First-principles data

compound	symmetry	method	remark	volume per atom [Å³ per atom]
Y₂ZrInO	P4/mmm, no. 123	PBEsol	-	19.9
ordered Hf₀.₅Ti₀.₅B₂	P6/mmm, no. 191	mBEEF	-	9.1
Ag₃AuIn₈	Pm3̄m, no. 221	r2SCAN	-	24.0
Ge₃C	P3m1, no. 156	PBEsol	-	18.4
FrCdICl₂	P4/mmm, no. 123	r2SCAN	-	34.1
TaCo	Pm3̄m, no. 221	optB86b-vdW	not the ground state	14.3
Ga₂BiSbO₈	Cmmm, no. 65	BEEF-vdW	-	11.8
Mg2ZnNi	P4/mmm	LDA	-	14.6